First-principles data

1. YAgS2 (space group R-3m): r²SCAN formation energy per atom -1.53 eV/atom
2. NiMnPtO5 (space group #2): r2SCAN+U formation energy per atom -1.25 eV/atom
3. HfZrSnO5 (space group #14): r2SCAN+rVV10 formation energy per atom -3.21 eV/atom
4. Fe3Ni3Sb4 (space group P2/m): r2SCAN+rVV10 formation energy per atom -0.15 eV/atom
5. DyLu2Co9 (space group #166): r²SCAN formation energy per atom -0.15 eV/atom
6. GaTi2SbO8 (space group #10): r2SCANh formation energy per atom -2.58 eV/atom
7. LaVAl2 (space group #59): r²SCAN formation energy per atom -0.37 eV/atom
8. LiZn3Sc2S6 (space group #156): r2SCAN+rVV10 formation energy per atom -1.51 eV/atom
9. AcNbO4 (space group #88): r²SCAN formation energy per atom -3.42 eV/atom
10. Na3LaOs2Si2O12 (space group P21): HSE06 formation energy per atom -2.07 eV/atom
11. Ga2GeSb (space group I-42d): r2SCAN+rVV10 formation energy per atom -0.01 eV/atom
12. Fe4GeP3 (space group #6): r²SCAN formation energy per atom -0.30 eV/atom
13. Sr2MoOS3 (space group #1): r²SCAN formation energy per atom -1.97 eV/atom
14. Sc2MnCo5B2 (space group #127): r²SCAN formation energy per atom -0.41 eV/atom
15. NiIn2GeO6 (space group #146): r2SCAN+U formation energy per atom -1.74 eV/atom
16. Sr2LaSi (space group P42/n): r²SCAN formation energy per atom -0.33 eV/atom
17. TiP2TeSe5 (space group #9): r2SCANh formation energy per atom -0.49 eV/atom
18. TiNiGe (space group #160): r²SCAN formation energy per atom -0.71 eV/atom
19. MgNi2Pd9Te2 (space group P4mm): GGA-PBEsol formation energy per atom -0.24 eV/atom
20. Au2UTe6 (space group #139): r2SCAN+rVV10 formation energy per atom -0.27 eV/atom
21. CoSbF6 (space group #2): r2SCAN+U+rVV10 formation energy per atom -2.40 eV/atom
22. SrNb2O5 (space group #4): r²SCAN formation energy per atom -3.01 eV/atom
23. SbI2Cl (space group #2): r2SCAN+rVV10 formation energy per atom -0.58 eV/atom
24. Cs8CrO5(N3)3F (space group P1): r2SCAN+rVV10 formation energy per atom -1.15 eV/atom